Computed values

We ran r2SCAN+rVV10 on Ag2ZnGeTe4 in I-4, tetragonal (temperature: 300) and found that its lattice thermal conductivity along c at 300 K by the Boltzmann equation in r2SCAN is 1.25 W/(m K). When SnNb2O6 in Pmm2, orthorhombic is calculated with DFT-r2SCAN, the density is 5.19 g/cm³ and the cohesive energy is 6.20 eV/atom. We ran DFT-r2SCAN on the (221) surface of V2C in Pbcn and found that its surface energy is 3.30 J/m2. We ran r2SCAN+U on GaVO4 in P-1 and found that its bulk modulus is 104 GPa. We ran DFT-r2SCAN on La3YN4 in I-43m, cubic and found that its volume is 17.6 Å³/atom. We ran Boltzmann equation in r2SCAN on Rb2BaPb2UO9 in P-3c1, trigonal (temperature: 300) and found that its mean lattice thermal conductivity at 300 K by the Boltzmann equation in r2SCAN is 2.98 W/(m K), its lattice thermal conductivity in its worst direction at 300 K by the Boltzmann equation in r2SCAN is 2.92 W/(m K), its ratio of the best direction's lattice thermal conductivity to the worst's at 300 K by the Boltzmann equation in r2SCAN is 1.05, its mean width of the phonons, as a share of their frequency, at 300 K by the Boltzmann equation in r2SCAN is 3.81 % and its share of the lattice thermal conductivity that is tunnelling between modes at 300 K by the Boltzmann equation in r2SCAN is 23.80 %. When K2NaAgAl4S8 in P21/c (temperature: 300) is calculated with Boltzmann equation in PET-MAD, on a structure that the potential relaxed and DFT didn't, the mean lattice thermal conductivity at 300 K by the Boltzmann equation in a learned potential is 0.71 W/(m K), the lattice thermal conductivity in its best direction at 300 K by the Boltzmann equation in a learned potential is 0.81 W/(m K), the lattice thermal conductivity in its worst direction at 300 K by the Boltzmann equation in a learned potential is 0.56 W/(m K), the ratio of the best direction's lattice thermal conductivity to the worst's at 300 K by the Boltzmann equation in a learned potential is 1.45, the mean lattice thermal conductivity with one isotope of each element at 300 K by the Boltzmann equation in a learned potential is 0.71 W/(m K) and the mean width of the phonons, as a share of their frequency, at 300 K by the Boltzmann equation in a learned potential is 4.78 %. We ran Boltzmann equation in r2SCAN+U on Pb8Ti8O23 in Pm and found that its mean width of the phonons, as a share of their frequency, at 300 K by the Boltzmann equation in r2SCAN+U is 4.11 %. When TiV2O4 in Pnma is calculated with r2SCAN+U, the magnetic moment is 0.00 μB/atom. We ran strained cells' stresses (r2SCAN+rVV10) on SbAsTe3 in R3m, rhombohedral (temperature: 600, bands: hse06, carriers: holes, doping: 19) and found that its longitudinal modulus, as AMSET was given it is 60 GPa. We ran Boltzmann equation in PET-MAD, on a structure that the potential relaxed and DFT didn't on ScSI in Pmmn (temperature: 300) and found that its mean lattice thermal conductivity at 300 K by the Boltzmann equation in a learned potential is 4.60 W/(m K), its lattice thermal conductivity in its best direction at 300 K by the Boltzmann equation in a learned potential is 8.51 W/(m K), its lattice thermal conductivity in its worst direction at 300 K by the Boltzmann equation in a learned potential is 0.24 W/(m K), its ratio of the best direction's lattice thermal conductivity to the worst's at 300 K by the Boltzmann equation in a learned potential is 34.80, its mean lattice thermal conductivity with one isotope of each element at 300 K by the Boltzmann equation in a learned potential is 4.61 W/(m K) and its mean width of the phonons, as a share of their frequency, at 300 K by the Boltzmann equation in a learned potential is 2.20 %. We ran DFT-r2SCAN on Zn3TeS2 in Cmc21, orthorhombic and found that its electronic permittivity by r2SCAN is 6.27. When the (001) surface of Tl2MgNiAl10F36 in P-1 is calculated with DFT-r2SCAN, the surface energy is 0.84 J/m2. We ran DFT-HSE06 on Ag2Ti2VO6(PO4) in P21 and found that its calculated least direct gap is 3.18 eV. When Cs2AgGaBr4Cl2 in I4/mmm is calculated with r2SCAN+rVV10, the shear modulus is 14 GPa and the Young's modulus is 37 GPa. We ran HSE06+D3 on 2H-WSe2 in P63/mmc (temperature: 300) and found that its lattice thermal conductivity along c at 300 K by the Boltzmann equation in HSE06 is 6.66 W/(m K). When it is measured, the thermal conductivity is 2 W/(m K) (along c, bulk).